First-principles data

We ran r2SCAN+D3(BJ) on AgIn₅ (I4/mcm) (P = 2 GPa) and found that its density of states within about 0.4 eV of the Fermi level is 0.327 states/eV per atom.